* zinc-blende gallium arsenide, Au replacing Ga, charge 0, spin 1, about C3v symmetry, nucleus: As with 4 Ga at 2.45 to 2.47 Å, 6.19 Å from the atom with the most spin, mean of 6 alike: DD-PBE0 on HSE06 geometries (remark: the ground state is unsure; sensitive to the k-mesh; rough, as it's sensitive to the k-mesh; the sign means little, as η is near 1) ⁷⁵As NQCC 8.62 MHz
* Nb_5 cluster on the clean MgO(100) surface, adsorption only, no surface reaction: r2SCAN+rVV10 (remark: this method missed its lab check; the flat form isn't level) ΔE(upright or heaped − flat-lying) -0.87 eV
* amorphous indium gallium zinc oxide with an atomic ratio of In:Ga:Zn = 4:1:1, O atom (neighbours In at 2.09 Å (which has 4 O), In at 2.14 Å (5 O), In at 2.19 Å (5 O), In at 2.29 Å (6 O); 2.28 Å from the defect) at an O vacancy (charge +2; the missing O was bonded to 4 In; nearest metals In at 2.2 Å, In at 2.4 Å, In at 2.5 Å, In at 2.7 Å and In at 3.6 Å): HSE06 ΔSCF on r2SCAN geometries (remark: not checked against measurements; a learned potential made the glass; without the cell's charged background, about 0.2 eV higher per unit of positive charge) O 1s core-level shift (CLS) from the mean O binding energy in the pristine film 1.06 eV
* α-quartz silica, O-site vacancy complexed with Ge replacing Si, spin-polarized, total moment 0 μB at charge state 0 and 1 μB at charge state -1: r2SCAN + one-dimensional multiphonon theory with HSE06 coupling (remark: the same atoms are lower as another defect; from an extrapolated curve; such values missed their lab check badly, and real capture can be far faster) direct NMP electron capture cross section, 300 K, charge state 0 1.7e-18 cm²
* bare m-HfO2(-111) surface, surface Hf atom (bonded to 6 O, and to O of the adsorbate; 1.4 Å below the adsorbate-free surface's top heavy atom) beside adsorbed atomic O, θ = 0.76 nm⁻²: r2SCAN on r2SCAN+rVV10 geometries Bader atomic charge q(Hf) in the electronic ground state 2.63 e, Q_Bader of Hf (final state, incl. core-hole charge) 2.77 e
* O interstitial at SiO2/4H-SiC interfaces on the two polar faces, Si-face 4H-SiC(0001)/SiO2 interface 1, 0.3 Å on the 4H-SiC side, 1 C + 1 Si coordination for charge 0, 4 Si coordination for charge -2: HISS (remark: one site in one model; a metastable level in HSE06; its depth differs with its charge; the same calculation in HSE06 missed its lab check) Fermi level above the 4H-SiC VBM at which charge states -1 and -2 have equal formation energy 1.30 eV
* wurtzite-type GaN with calcium substituted on 8.33% and hafnium on 8.33% of the cation sites, (0001) epitaxial film, biaxial strain of -2%, alloy modelled by one Ga40Ca4Hf4N48 SQS, spatially uniform P reversal passing through hexagonal BN-like layers: HSE06 on r2SCAN+rVV10 geometries calculated E_gap (at the transition state) 2.81 eV
* HfO2:(Sc,W) in the polar Pca2₁ phase, on 6.25% and 3.12% of cation sites respectively, fully relaxed, one Hf29Sc2WO64 SQS, uniform switching through the tetragonal P4_2/nmc structure: r2SCAN+rVV10 (remark: not checked against measurements) activation barrier for ferroelectric switching 75.2 meV per formula unit, energy of the switched state relative to the initial state, with the dopant sites unchanged -2.3 meV per formula unit, ferroelectric polarization Ps along c, half of the total reversal 2P_s 53.9 μC/cm²
* Ru(0001) slab with an ordered (2×2) overlayer of O adatoms in threefold hcp positions (¼ monolayer), O atom (in C12H9Co2O6; bonded to C, and to Ru of the surface; O-C 1.24 Å, O-surface Ru 2.19 Å; one of 2 alike) of reacted dicobalt hexacarbonyl tert-butylacetylene (split into C12H9Co2O6 (on O and Ru) and H (on Ru)), θ = 0.57 nm⁻²: RPBE ΔSCF on r2SCAN+rVV10 geometries (remark: not checked against measurements; other products may be lower) ΔEB(O 1s) + Φ(adsorbate-free surface), relative to gaseous Co2(CO)6(HC≡CtBu), O bonded to C -3.41 eV
* rutile TiO2 [P42/mnm], Co on Ti's site, net spin 4 μB at charge -1 and 3 μB at charge -2: DD-r2SCAN (remark: the spin is unsure; depends on the cell's size; such values missed their lab check) Eem for electron capture at q = -1 (vertical, if radiative) 1.30 eV, vertical optical transition energy for electron ionization at q = -2 2.83 eV
* SiO2 on (110) silicon, Si vacancy (charge -1; spin moment 1 μB; 2.9 Å into the Si from the interface; nearest its centre are Si at 1.8 Å, Si at 2.1 Å and Si at 2.2 Å) in a stack: PBEsol on HSE06 geometries (remark: atoms' shifts narrowly missed their lab check; one small model of the interface) initial-state Si 2p XPS shift produced by the defect at a single atomic site 3.6 Å from its center -0.28 eV, defect-induced initial-state Si 2p binding-energy shift averaged over 2 atoms 3.7 Å from the defect center -0.33 eV, defect-induced chemical shift of the silicon 2p binding energy (initial state, one atom, lower-valued of 2 environments at 3.8 Å from the defect centre) -0.42 eV, defect-induced ΔEB(Si 2p) (initial state, averaged over 3 atoms 3.8 Å from the defect center, higher of 2 distinct values there) -0.31 eV, initial-state Si 2p core-electron binding energy shift (ΔCEBE) induced by the defect on one atom lying 3.9 Å from its centre, the 3rd of 3 classes at that radius from highest to lowest value -0.44 eV, initial-state Si 2p core-electron binding energy shift (ΔCEBE) induced by the defect on one atom lying 3.9 Å from its centre, the 2nd of 3 classes at that radius from highest to lowest value -0.32 eV
* antipolar orthorhombic Pbca HfO2 with cation fractions of 6.25% barium and 6.25% tungsten, no applied stress, one SQS realization with cell contents Hf28Ba2W2O64: r2SCAN+rVV10 (remark: not checked against measurements) E − E_Pca2_1 -14.5 meV per formula unit